First-principles data

Crystal & Symmetry & Functional & Formation energy [eV/atom] \\
\hline
LuSiH4Cl3 & R-3 & r2SCAN+rVV10 & -1.16 \\
Ca4OCl6 & R3m & PBE & -2.42 \\